Relaxed structures from a DFT study of these cases:
- tricarbonyl(trimethylenemethane)ruthenium adsorbed on a full inhibitor layer of butanethiol (bound by BuSH → C4H9S* + H*; 4.4 per nm²) on bare NiSi(010), in the setting Pnma, whose b is the shortest axis
- the reaction Ru(tmm)(CO)3 → Ru(tmm)(CO)2* + CO* (Ru(tmm)(CO)3 = tricarbonyl(trimethylenemethane)ruthenium) at a full inhibitor layer of butanethiol (bound by BuSH → C4H9S* + H*; 4.4 per nm²) on bare NiSi(010), in the setting Pnma, whose b is the shortest axis
- the reaction [C4H9S]* + Ru(tmm)(CO)3 → [C4H9S]Ru(tmm)(CO)2* + CO (Ru(tmm)(CO)3 = tricarbonyl(trimethylenemethane)ruthenium) at a full inhibitor layer of butanethiol (bound by BuSH → C4H9S* + H*; 4.4 per nm²) on bare NiSi(010), in the setting Pnma, whose b is the shortest axis
- tricarbonyl(trimethylenemethane)ruthenium adsorbed on a full inhibitor layer of butanethiol (bound by BuSH → C4H9S* + H*; 4.4 per nm²), less one molecule per cell, on bare NiSi(010), in the setting Pnma, whose b is the shortest axis
- the reaction Ru(tmm)(CO)3 → Ru(tmm)(CO)2* + CO* (Ru(tmm)(CO)3 = tricarbonyl(trimethylenemethane)ruthenium) at a full inhibitor layer of butanethiol (bound by BuSH → C4H9S* + H*; 4.4 per nm²), less one molecule per cell, on bare NiSi(010), in the setting Pnma, whose b is the shortest axis
- the reaction [C4H9S]* + Ru(tmm)(CO)3 → [C4H9S]Ru(tmm)(CO)2* + CO (Ru(tmm)(CO)3 = tricarbonyl(trimethylenemethane)ruthenium) at a full inhibitor layer of butanethiol (bound by BuSH → C4H9S* + H*; 4.4 per nm²), less one molecule per cell, on bare NiSi(010), in the setting Pnma, whose b is the shortest axis

They can include metastable forms and reference structures, such as a clean host or a free molecule. Learned potentials proposed many of the starting structures, and made any amorphous part.

A slab (C27H56Ni40O3RuS5Si40), relaxed in r2SCAN+rVV10 with the first 32 atoms held:
172
Lattice="10.1792 0 0 0 11.0949 0 0 0 30" pbc="T T F"
Si 4.181 0.468 6
Si 9.271 0.468 6
Si 1.636 2.305 6
Si 6.726 2.305 6
Ni 5.048 3.819 6
Ni 10.138 3.819 6
Ni 2.503 4.502 6
Ni 7.593 4.502 6
Si 4.181 6.016 6
Si 9.271 6.016 6
Si 1.636 7.853 6
Si 6.726 7.853 6
Ni 5.048 9.367 6
Ni 10.138 9.367 6
Ni 2.503 10.049 6
Ni 7.593 10.049 6
Ni 2.586 1.045 7.674
Ni 7.676 1.045 7.674
Ni 0.041 1.728 7.674
Ni 5.131 1.728 7.674
Si 3.453 3.242 7.674
Si 8.543 3.242 7.674
Si 0.908 5.079 7.674
Si 5.998 5.079 7.674
Ni 2.586 6.593 7.674
Ni 7.676 6.593 7.674
Ni 0.041 7.276 7.674
Ni 5.131 7.276 7.674
Si 3.453 8.79 7.674
Si 8.543 8.79 7.674
Si 0.908 10.626 7.674
Si 5.998 10.626 7.674
Si 4.187 0.476 9.327
Si 9.286 0.475 9.329
Si 1.652 2.316 9.337
Si 6.694 2.345 9.297
Si 4.186 5.99 9.314
Si 9.266 5.996 9.316
Si 1.636 7.864 9.313
Si 6.723 7.875 9.309
Ni 5.027 9.372 9.347
Ni 10.121 9.374 9.349
Ni 2.508 10.053 9.338
Ni 5.012 3.813 9.366
Ni 10.137 3.819 9.357
Ni 2.498 4.489 9.393
Ni 7.579 4.501 9.374
Ni 7.574 10.043 9.357
Ni 7.633 1.035 10.877
Si 0.958 10.686 10.946
Ni 2.631 1.071 11.018
Si 8.586 3.221 11.048
Si 0.88 5.137 11.034
Si 5.965 5.111 11.04
Ni 2.603 6.584 10.963
Ni 7.664 6.596 10.967
Ni 0.022 7.282 10.963
Ni 5.157 7.251 10.969
Si 3.435 8.733 11.002
Si 8.513 8.75 11.028
Ni 5.104 1.71 11.051
Ni 0.096 1.759 11.069
Si 3.486 3.256 11.141
Si 5.906 10.631 11.053
Si 9.201 0.403 12.443
Si 6.721 2.385 12.476
Ni 10.112 9.431 12.492
Ni 7.501 10.061 12.497
Ni 10.149 3.884 12.64
Ni 2.449 4.538 12.631
Ni 7.554 4.459 12.565
Si 9.17 6.009 12.634
Si 1.542 7.823 12.557
Si 6.743 7.937 12.623
Ni 4.951 9.298 12.6
Ni 2.408 9.971 12.554
Si 4.108 0.351 12.711
Si 1.663 2.358 12.667
Si 4.096 6.05 12.668
Ni 5.073 3.933 12.752
H 9.285 6.714 13.944
H 1.51 7.186 13.887
H 7.004 7.285 13.932
S 7.67 0.664 14.024
H 4.281 1.014 14.046
H 1.867 1.736 13.996
S 4.182 7.778 14.179
S 1.043 10.271 14.296
S 1.128 4.661 14.439
S 6.374 4.749 14.445
H 2.515 2.935 15.484
H 7.804 3.08 15.456
H 1.754 8.259 15.464
H 9.24 0.042 15.692
H 5.933 7.114 15.709
H 7.533 9.325 15.701
C 8.174 0.275 15.764
H 5.709 1.906 15.792
C 1.737 3.623 15.822
C 6.952 3.665 15.806
C 4.885 7.404 15.817
C 1.224 9.168 15.75
H 4.114 5.419 15.935
H 0.288 2.048 15.956
H 0.214 8.886 16.064
H 6.298 10.443 16.249
H 8.051 1.188 16.343
H 4.831 8.362 16.343
C 7.368 10.215 16.32
C 5.854 2.801 16.41
H 4.901 3.339 16.363
H 2.199 4.358 16.485
C 4.082 6.335 16.533
H 2.982 10.127 16.531
C 0.62 2.903 16.555
H 7.334 4.371 16.553
H 3.029 6.632 16.587
H 9.94 3.577 16.652
C 1.954 9.918 16.854
H 1.48 10.894 17.007
O 0.318 6.172 17.638
H 5.127 0.495 17.804
H 1.927 1.782 17.849
H 8.81 9.678 17.83
C 7.744 9.931 17.775
H 7.145 1.996 17.949
C 6.136 2.411 17.86
C 1.068 2.455 17.944
H 5.67 5.732 17.856
C 4.628 6.065 17.932
H 7.073 7.868 17.855
H 2.413 8.168 18.03
H 9.783 0.88 18.242
H 3.804 4.071 18.165
C 1.95 9.15 18.172
H 5.845 9.049 18.309
C 5.126 1.41 18.402
H 4.111 1.813 18.366
C 6.91 8.813 18.379
H 7.618 10.842 18.368
H 1.431 3.333 18.489
H 6.136 3.317 18.478
H 4.652 6.999 18.505
H 0.91 8.956 18.455
C 10.143 1.781 18.745
C 3.812 5.028 18.69
C 0.081 6.302 18.749
H 2.772 5.352 18.783
H 9.291 2.457 18.87
H 3.708 10.051 19.07
C 2.651 9.893 19.3
H 5.339 1.135 19.438
H 7.139 8.659 19.435
H 2.2 10.875 19.463
H 0.304 1.486 19.74
H 4.212 4.857 19.692
H 2.593 9.337 20.238
O 6.947 5.514 20.357
C 8.03 5.881 20.427
H 1.296 4.117 20.597
Ru 9.84 6.46 20.615
C 9.545 8.348 20.649
O 9.438 9.485 20.723
H 2.512 6.267 20.816
C 0.543 4.504 21.272
C 1.728 6.6 21.483
H 9.992 3.79 21.632
H 1.912 7.527 22.012
C 0.871 5.63 22.091
C 9.957 6.176 22.835
H 9.205 5.503 23.226
H 10.111 7.093 23.39

A slab (C27H56Ni40O3RuS5Si40), relaxed in r2SCAN+rVV10 with the first 32 atoms held:
172
Lattice="10.1792 0 0 0 11.0949 0 0 0 30" pbc="T T F"
Si 4.181 0.468 6
Si 9.271 0.468 6
Si 1.636 2.305 6
Si 6.726 2.305 6
Ni 5.048 3.819 6
Ni 10.138 3.819 6
Ni 2.503 4.502 6
Ni 7.593 4.502 6
Si 4.181 6.016 6
Si 9.271 6.016 6
Si 1.636 7.853 6
Si 6.726 7.853 6
Ni 5.048 9.367 6
Ni 10.138 9.367 6
Ni 2.503 10.049 6
Ni 7.593 10.049 6
Ni 2.586 1.045 7.674
Ni 7.676 1.045 7.674
Ni 0.041 1.728 7.674
Ni 5.131 1.728 7.674
Si 3.453 3.242 7.674
Si 8.543 3.242 7.674
Si 0.908 5.079 7.674
Si 5.998 5.079 7.674
Ni 2.586 6.593 7.674
Ni 7.676 6.593 7.674
Ni 0.041 7.276 7.674
Ni 5.131 7.276 7.674
Si 3.453 8.79 7.674
Si 8.543 8.79 7.674
Si 0.908 10.626 7.674
Si 5.998 10.626 7.674
Si 4.184 0.472 9.32
Si 9.298 0.466 9.326
Si 1.649 2.321 9.331
Si 6.694 2.353 9.287
Si 4.182 5.998 9.316
Si 9.268 6.001 9.32
Si 1.636 7.86 9.317
Si 6.724 7.877 9.31
Ni 5.024 9.37 9.347
Ni 10.125 9.369 9.346
Ni 2.506 10.051 9.331
Ni 5.011 3.817 9.363
Ni 10.134 3.822 9.356
Ni 2.496 4.494 9.394
Ni 7.579 4.505 9.384
Ni 7.579 10.042 9.363
Ni 7.64 1.038 10.854
Ni 2.63 1.068 10.999
Ni 5.104 1.714 11.036
Si 0.88 5.131 11.039
Si 5.957 5.12 11.037
Ni 2.6 6.591 10.976
Ni 7.665 6.602 10.971
Ni 0.027 7.281 10.979
Ni 5.154 7.26 10.97
Si 3.423 8.744 11.016
Si 8.535 8.756 11.037
Si 5.898 10.641 11.036
Si 0.972 10.665 10.958
Ni 0.099 1.752 11.059
Si 8.586 3.213 11.053
Si 3.49 3.262 11.137
Si 9.219 0.402 12.435
Si 6.708 2.376 12.473
Ni 10.117 9.446 12.538
Ni 7.499 10.081 12.473
Si 1.671 2.351 12.647
Ni 10.152 3.864 12.643
Ni 2.446 4.54 12.627
Ni 7.537 4.457 12.556
Si 9.174 5.98 12.623
Si 1.541 7.824 12.583
Si 6.752 7.952 12.625
Ni 4.958 9.312 12.594
Ni 2.403 9.972 12.592
Si 4.102 0.362 12.701
Si 4.1 6.047 12.67
Ni 5.069 3.945 12.755
S 7.581 0.709 13.927
H 9.314 6.655 13.941
H 1.517 7.176 13.911
H 7.042 7.311 13.936
H 4.28 1.047 14.026
H 1.895 1.706 13.958
S 4.231 7.786 14.166
S 1.044 10.303 14.376
S 1.15 4.591 14.47
S 6.369 4.752 14.456
H 9.524 8.242 15.23
H 2.754 2.965 15.326
H 6.774 2.595 15.443
H 1.954 8.34 15.434
H 0.427 1.962 15.649
H 5.751 10.533 15.635
C 7.703 0.326 15.733
C 7.051 3.608 15.713
H 8.141 3.695 15.669
C 1.235 9.096 15.748
H 8.321 10.521 15.72
C 1.909 3.511 15.751
H 5.956 7.194 15.767
C 4.914 7.514 15.837
H 8.501 6.194 16.113
C 10.09 8.46 16.143
H 8.247 1.128 16.233
C 6.33 0.066 16.324
H 4.252 5.528 16.268
H 4.873 8.515 16.276
H 5.776 1.008 16.412
C 0.916 2.576 16.414
H 0.74 6.499 16.397
H 2.309 4.222 16.481
H 3.005 6.745 16.458
C 4.065 6.542 16.636
H 1.679 9.664 16.572
H 9.488 9.17 16.723
H 2.339 1.054 16.913
H 0.133 3.169 16.901
C 0.06 7.167 16.936
H 5.453 3.736 17.147
C 6.527 3.955 17.097
C 8.896 6.469 17.096
H 6.632 5.032 17.257
H 0.045 0.157 17.448
C 1.594 1.667 17.435
H 8.159 7.12 17.576
H 6.741 9.448 17.563
H 8.978 5.555 17.688
C 6.418 10.487 17.694
H 4.28 10.111 17.839
H 0.513 7.373 17.913
H 7.051 2.141 18.145
H 8.343 3.319 18.055
C 4.337 6.633 18.134
C 0.601 0.77 18.162
H 2.144 2.278 18.161
C 7.264 3.213 18.209
H 5.4 6.463 18.338
H 7.195 10.97 18.297
C 5.089 10.542 18.437
H 4.119 7.651 18.475
H 3.718 4.612 18.629
H 4.811 0.482 18.653
H 10.055 1.366 18.724
H 2.427 5.804 18.698
H 1.1 0.096 18.863
C 3.486 5.641 18.913
H 5.133 9.996 19.381
O 0.275 4.234 19.53
C 6.897 3.729 19.594
H 7.122 4.797 19.681
H 5.83 3.603 19.796
H 3.629 5.734 19.993
O 7.595 7.953 20.037
O 1.973 8.539 20.09
C 0.119 5.179 20.156
H 7.452 3.207 20.377
C 8.529 7.46 20.477
C 1.181 7.834 20.52
Ru 10.059 6.679 21.321
H 9.092 4.484 22.867
H 1.355 4.835 22.927
C 8.963 5.558 22.921
C 1.172 5.901 22.978
H 7.952 5.907 23.088
H 2.033 6.523 23.188
C 9.858 7.773 23.266
C 10.057 6.361 23.376
H 8.868 8.176 23.443
H 0.507 8.435 23.484

A slab (C27H56Ni40O3RuS5Si40), relaxed in r2SCAN+rVV10 with the first 32 atoms held:
172
Lattice="10.1792 0 0 0 11.0949 0 0 0 30" pbc="T T F"
Si 4.181 0.468 6
Si 9.271 0.468 6
Si 1.636 2.305 6
Si 6.726 2.305 6
Ni 5.048 3.819 6
Ni 10.138 3.819 6
Ni 2.503 4.502 6
Ni 7.593 4.502 6
Si 4.181 6.016 6
Si 9.271 6.016 6
Si 1.636 7.853 6
Si 6.726 7.853 6
Ni 5.048 9.367 6
Ni 10.138 9.367 6
Ni 2.503 10.049 6
Ni 7.593 10.049 6
Ni 2.586 1.045 7.674
Ni 7.676 1.045 7.674
Ni 0.041 1.728 7.674
Ni 5.131 1.728 7.674
Si 3.453 3.242 7.674
Si 8.543 3.242 7.674
Si 0.908 5.079 7.674
Si 5.998 5.079 7.674
Ni 2.586 6.593 7.674
Ni 7.676 6.593 7.674
Ni 0.041 7.276 7.674
Ni 5.131 7.276 7.674
Si 3.453 8.79 7.674
Si 8.543 8.79 7.674
Si 0.908 10.626 7.674
Si 5.998 10.626 7.674
Si 4.193 0.49 9.34
Si 9.282 0.483 9.331
Si 1.645 2.321 9.336
Si 6.695 2.339 9.303
Si 4.189 5.992 9.321
Si 9.265 5.995 9.32
Si 1.635 7.858 9.318
Si 6.712 7.871 9.308
Ni 7.571 10.045 9.344
Ni 2.519 10.057 9.324
Ni 5.015 3.813 9.371
Ni 10.13 3.816 9.376
Ni 2.497 4.497 9.38
Ni 7.579 4.499 9.364
Ni 5.026 9.38 9.356
Ni 10.122 9.374 9.362
Ni 7.65 1.036 10.878
Si 0.978 10.706 10.903
Ni 2.629 1.089 11.018
Si 0.899 5.137 11.03
Si 5.981 5.1 11.043
Ni 2.614 6.584 10.978
Ni 7.658 6.586 10.967
Ni 5.154 7.246 10.989
Ni 0.021 7.271 10.977
Si 3.424 8.741 11.008
Si 8.487 8.743 11.007
Ni 5.103 1.729 11.073
Ni 0.085 1.759 11.097
Si 8.546 3.226 11.068
Si 3.473 3.29 11.147
Si 5.926 10.651 11.054
Ni 10.114 9.418 12.387
Si 9.254 0.401 12.514
Si 6.719 2.357 12.524
Ni 7.525 10.076 12.5
Ni 10.131 3.893 12.621
Ni 7.536 4.428 12.648
Si 9.154 6.006 12.635
Si 1.553 7.816 12.562
Si 6.74 7.956 12.604
Ni 4.945 9.314 12.586
Ni 2.374 9.973 12.569
Si 4.104 0.353 12.691
Si 1.682 2.395 12.659
Ni 5.05 3.948 12.732
Ni 2.455 4.569 12.679
Si 4.114 6.096 12.725
H 9.248 6.716 13.942
H 1.57 7.25 13.932
H 7.04 7.305 13.898
S 7.632 0.791 13.992
H 4.259 0.96 14.048
H 1.987 1.811 13.987
S 0.864 10.47 14.218
S 4.223 7.92 14.258
S 1.023 4.668 14.435
S 6.238 4.903 14.45
H 0.44 8.265 15.126
H 9.221 9.326 15.251
H 5.325 2.082 15.396
C 0.126 9.271 15.407
H 0.88 2.473 15.494
H 4.077 3.294 15.482
H 6.273 7.873 15.555
H 9.228 0.829 15.746
C 8.162 1.072 15.739
C 1.097 3.487 15.834
C 5.22 7.689 15.775
H 8.058 2.144 15.909
C 4.962 2.918 16.005
C 6.014 4.006 16.045
H 5.12 6.634 16.021
H 2.118 3.503 16.222
H 6.981 3.631 16.39
H 9.28 3.902 16.516
C 2.813 5.917 16.493
H 7.486 10.271 16.485
H 4.038 0.431 16.579
H 6.302 0.458 16.615
C 7.368 0.24 16.723
H 5.71 4.791 16.748
H 3.622 8.686 16.829
H 2.659 1.468 16.871
C 0.123 3.926 16.914
O 2.155 6.741 16.901
C 4.702 8.551 16.921
C 0.493 9.56 16.854
H 5.138 9.552 16.872
H 1.561 9.377 17.006
H 0.329 10.618 17.089
H 0.308 4.969 17.188
C 3.63 1.172 17.271
C 4.572 2.366 17.379
H 9.989 7.632 17.516
H 8.787 8.894 17.644
C 9.851 8.68 17.797
H 0.012 2.011 17.893
H 5.472 2.098 17.938
H 4.047 3.216 17.914
C 7.814 0.515 18.156
H 3.467 0.687 18.234
C 0.244 3.05 18.154
H 4.726 6.842 18.215
H 8.868 0.248 18.264
H 7.761 1.594 18.335
C 5.01 7.899 18.267
H 6.093 7.904 18.443
H 1.288 3.048 18.481
H 8.49 3.574 18.966
H 7.019 9.791 19.02
H 5.944 0.09 19.163
H 6.671 4.802 19.23
C 6.99 10.868 19.194
C 9.532 3.522 19.29
H 3.19 8.425 19.291
C 0.032 8.872 19.263
C 4.266 8.551 19.422
H 1.063 8.57 19.453
H 4.469 9.621 19.483
H 9.817 4.524 19.62
H 10.112 9.917 19.567
C 2.826 4.925 19.666
O 2.03 5.757 19.698
Ru 4.149 3.611 19.919
H 9.57 8.272 19.912
H 6.753 2.406 20.024
C 5.944 4.982 20.013
H 9.58 2.854 20.153
H 5.698 6.018 20.205
H 7.363 11.052 20.203
C 2.943 2.25 20.411
H 4.535 8.109 20.384
O 2.219 1.448 20.807
C 6.017 2.67 20.773
C 5.809 4.044 21.074
H 5.827 1.929 21.539
C 4.64 4.275 21.893
H 4.345 5.298 22.097
H 4.404 3.559 22.671

A slab (C27H56Ni40O3RuS5Si40), relaxed in r2SCAN+rVV10 with the first 32 atoms held:
172
Lattice="10.1792 0 0 0 11.0949 0 0 0 30" pbc="T T F"
Si 4.181 0.468 6
Si 9.271 0.468 6
Si 1.636 2.305 6
Si 6.726 2.305 6
Ni 5.048 3.819 6
Ni 10.138 3.819 6
Ni 2.503 4.502 6
Ni 7.593 4.502 6
Si 4.181 6.016 6
Si 9.271 6.016 6
Si 1.636 7.853 6
Si 6.726 7.853 6
Ni 5.048 9.367 6
Ni 10.138 9.367 6
Ni 2.503 10.049 6
Ni 7.593 10.049 6
Ni 2.586 1.045 7.674
Ni 7.676 1.045 7.674
Ni 0.041 1.728 7.674
Ni 5.131 1.728 7.674
Si 3.453 3.242 7.674
Si 8.543 3.242 7.674
Si 0.908 5.079 7.674
Si 5.998 5.079 7.674
Ni 2.586 6.593 7.674
Ni 7.676 6.593 7.674
Ni 0.041 7.276 7.674
Ni 5.131 7.276 7.674
Si 3.453 8.79 7.674
Si 8.543 8.79 7.674
Si 0.908 10.626 7.674
Si 5.998 10.626 7.674
Si 4.183 0.476 9.332
Si 9.292 0.471 9.328
Si 1.65 2.314 9.339
Si 6.694 2.35 9.288
Si 4.185 5.998 9.318
Si 9.264 6.006 9.324
Si 1.631 7.861 9.319
Si 6.72 7.87 9.314
Ni 2.506 10.054 9.334
Ni 5.015 3.817 9.371
Ni 10.135 3.824 9.371
Ni 2.499 4.494 9.377
Ni 7.582 4.506 9.359
Ni 5.024 9.373 9.356
Ni 10.121 9.374 9.358
Ni 7.574 10.033 9.355
Ni 7.627 1.022 10.848
Ni 2.625 1.076 11.038
Ni 5.103 1.711 11.047
Si 8.557 3.224 11.048
Si 0.905 5.144 11.017
Si 5.991 5.117 11.025
Ni 2.608 6.59 10.974
Ni 7.665 6.594 10.981
Ni 0.018 7.278 10.995
Ni 5.151 7.255 10.985
Si 3.42 8.751 11.018
Si 0.968 10.684 10.954
Ni 0.096 1.772 11.075
Si 3.462 3.252 11.116
Si 8.51 8.756 11.05
Si 5.906 10.629 11.064
Si 9.19 0.414 12.421
Si 6.733 2.348 12.479
Ni 10.108 9.457 12.507
Ni 7.492 10.06 12.524
Ni 10.144 3.904 12.605
Ni 7.541 4.417 12.628
Si 1.546 7.847 12.559
Si 6.72 7.935 12.633
Ni 4.93 9.303 12.615
Ni 2.393 9.984 12.602
Si 4.107 0.364 12.712
Si 1.666 2.351 12.697
Ni 5.053 3.929 12.669
Ni 2.475 4.512 12.654
Si 9.149 6.008 12.662
Si 4.111 6.062 12.688
H 1.574 7.21 13.885
H 6.974 7.26 13.93
S 7.669 0.797 13.992
H 4.311 1.045 14.029
H 9.208 6.756 13.95
H 1.848 1.785 14.063
S 4.2 7.829 14.251
S 1.078 4.797 14.357
S 0.994 10.246 14.377
S 6.241 4.692 14.461
H 5.956 2.406 15.268
H 3.761 3.563 15.525
H 0.081 8.301 15.47
H 0.587 2.755 15.62
H 1.845 8.323 15.575
H 9.33 0.809 15.689
C 8.256 1.009 15.735
C 5.895 3.399 15.716
H 5.705 6.674 15.732
C 0.948 8.936 15.672
C 5.187 7.632 15.784
H 5.937 8.428 15.757
C 0.794 3.797 15.871
H 8.937 4.484 15.939
H 8.1 2.06 15.976
H 4.45 0.821 16.2
C 4.514 3.622 16.319
H 2.78 1.301 16.428
H 6.454 0.085 16.47
H 6.661 3.485 16.495
H 1.706 3.836 16.475
H 7.858 10.131 16.456
C 9.817 4.476 16.596
C 7.531 0.061 16.671
H 4.464 4.636 16.73
H 10.08 5.529 16.751
C 3.75 1.235 16.929
H 3.47 7.041 16.945
C 4.317 7.733 17.025
H 3.887 8.74 17.096
C 0.859 9.537 17.064
H 0.052 10.276 17.113
H 1.783 10.078 17.297
C 4.208 2.6 17.42
H 3.662 0.53 17.759
H 9.088 2.837 17.801
C 9.471 3.853 17.94
H 9.834 7.961 17.887
H 3.336 3.063 17.977
H 1.375 7.666 17.994
C 7.775 0.393 18.141
H 5.082 2.507 18.07
H 7.542 4.84 18.119
C 0.615 8.446 18.105
H 6.1 7.915 18.215
H 8.849 0.488 18.334
H 5.332 6.346 18.324
C 5.125 7.423 18.285
H 7.344 1.378 18.363
H 0.199 3.747 18.539
C 8.461 4.703 18.699
H 8.869 5.697 18.9
H 7.652 9.467 18.901
H 6.107 10.318 18.88
C 7.178 10.438 19.065
C 0.622 8.967 19.534
C 4.42 7.864 19.56
H 4.245 8.944 19.55
H 8.192 4.257 19.657
C 2.242 4.671 19.722
O 1.611 5.636 19.74
H 3.448 7.379 19.665
H 10.032 9.728 19.683
O 0.876 1.198 19.779
C 1.774 1.918 19.779
H 1.582 9.429 19.775
Ru 3.243 3.09 19.91
H 5.993 3.862 19.967
H 5.558 1.404 20.123
H 7.313 10.704 20.114
H 0.449 8.16 20.248
H 5.013 7.634 20.447
C 5.162 4.018 20.645
C 4.729 1.63 20.785
H 5.05 5.019 21.042
H 4.278 0.785 21.29
C 8.469 2.108 21.323
C 4.668 2.914 21.398
O 9.165 2.643 22.028
C 3.407 3.178 22.052
H 3.235 4.164 22.467
H 2.91 2.364 22.566

A slab (C20H50Ni40S5Si40), relaxed in r2SCAN+rVV10 with the first 32 atoms held:
155
Lattice="10.1792 0 0 0 11.0949 0 0 0 27.5" pbc="T T F"
Si 4.181 0.468 6
Si 9.271 0.468 6
Si 1.636 2.305 6
Si 6.726 2.305 6
Ni 5.048 3.819 6
Ni 10.138 3.819 6
Ni 2.503 4.502 6
Ni 7.593 4.502 6
Si 4.181 6.016 6
Si 9.271 6.016 6
Si 1.636 7.853 6
Si 6.726 7.853 6
Ni 5.048 9.367 6
Ni 10.138 9.367 6
Ni 2.503 10.049 6
Ni 7.593 10.049 6
Ni 2.586 1.045 7.674
Ni 7.676 1.045 7.674
Ni 0.041 1.728 7.674
Ni 5.131 1.728 7.674
Si 3.453 3.242 7.674
Si 8.543 3.242 7.674
Si 0.908 5.079 7.674
Si 5.998 5.079 7.674
Ni 2.586 6.593 7.674
Ni 7.676 6.593 7.674
Ni 0.041 7.276 7.674
Ni 5.131 7.276 7.674
Si 3.453 8.79 7.674
Si 8.543 8.79 7.674
Si 0.908 10.626 7.674
Si 5.998 10.626 7.674
Si 4.187 0.475 9.328
Si 9.289 0.471 9.326
Si 1.649 2.321 9.334
Si 6.695 2.35 9.292
Si 4.184 5.998 9.319
Si 9.265 6.001 9.321
Si 1.633 7.86 9.317
Si 6.72 7.868 9.315
Ni 2.508 10.051 9.334
Ni 5.012 3.817 9.374
Ni 10.133 3.823 9.364
Ni 2.495 4.495 9.38
Ni 7.582 4.506 9.362
Ni 5.027 9.371 9.355
Ni 10.122 9.374 9.356
Ni 7.574 10.036 9.356
Ni 7.632 1.03 10.859
Si 0.97 10.687 10.949
Ni 2.628 1.075 11.018
Ni 5.098 1.718 11.044
Si 0.891 5.133 11.041
Si 5.987 5.116 11.026
Ni 2.603 6.58 10.97
Ni 7.665 6.593 10.983
Ni 5.155 7.248 10.991
Ni 0.018 7.279 10.975
Si 3.427 8.737 11.011
Si 8.509 8.753 11.042
Ni 0.094 1.769 11.066
Si 8.571 3.235 11.057
Si 3.454 3.264 11.129
Si 5.91 10.635 11.056
Si 9.202 0.405 12.421
Si 6.728 2.359 12.472
Ni 10.116 9.442 12.491
Ni 7.499 10.063 12.514
Ni 10.14 3.891 12.646
Ni 7.535 4.429 12.627
Si 9.158 6.002 12.646
Si 1.54 7.823 12.558
Si 6.733 7.939 12.639
Ni 4.945 9.306 12.603
Ni 2.403 9.968 12.583
Si 4.108 0.357 12.702
Si 1.661 2.357 12.672
Ni 5.053 3.935 12.681
Ni 2.456 4.525 12.675
Si 4.095 6.064 12.697
H 9.261 6.733 13.942
H 1.531 7.175 13.881
H 6.997 7.29 13.948
S 7.692 0.742 14.003
H 4.307 1.024 14.027
H 1.898 1.733 13.998
S 4.187 7.847 14.221
S 1.012 10.256 14.338
S 1.075 4.702 14.449
S 6.244 4.747 14.445
H 6.314 2.476 15.265
H 3.944 3.065 15.35
H 1.778 8.263 15.486
H 1.402 2.571 15.615
H 0.037 8.488 15.642
C 6.024 3.431 15.698
H 5.864 6.895 15.679
C 1.001 9.001 15.681
C 8.235 0.675 15.778
H 9.322 0.772 15.755
C 5.023 7.573 15.825
C 1.198 3.603 15.908
H 9.251 3.392 16.121
H 5.407 8.558 16.101
H 8.35 9.641 16.063
H 6.729 10.285 16.109
C 4.584 3.374 16.185
H 3.621 0.717 16.318
H 7.805 1.553 16.263
H 4.269 4.385 16.45
H 3.415 6.265 16.382
C 7.757 10.486 16.427
H 5.367 0.71 16.492
H 6.705 3.67 16.523
H 2.05 3.969 16.486
C 10.105 3.702 16.735
C 4.038 7.036 16.853
C 4.436 0.965 17.002
H 9.922 4.751 16.998
C 1.22 9.671 17.028
H 2.27 9.972 17.115
H 0.637 10.597 17.094
H 3.351 7.834 17.151
C 4.39 2.44 17.379
H 0.142 1.805 17.734
H 3.424 2.655 17.847
H 5.435 5.688 17.782
H 4.351 0.323 17.883
C 0.008 2.859 18.004
C 7.803 10.568 17.951
H 5.15 2.663 18.14
C 4.715 6.454 18.091
H 1.331 7.782 18.063
H 9.944 8.551 18.14
H 7.576 8.426 18.231
C 0.84 8.753 18.186
H 7.284 0.383 18.273
H 8.84 10.672 18.286
H 8.048 2.752 18.358
H 6.08 9.343 18.381
H 0.907 3.142 18.566
H 3.102 5.086 18.566
H 5.298 7.23 18.596
C 7.149 9.36 18.605
C 8.963 3.018 18.895
C 3.7 5.859 19.058
H 8.857 4.053 19.226
H 3.01 6.625 19.422
C 1.202 9.353 19.538
H 2.282 9.495 19.624
H 7.265 9.374 19.69
H 0.732 10.331 19.671
H 9.021 2.384 19.782
H 4.181 5.405 19.926
H 0.882 8.714 20.363
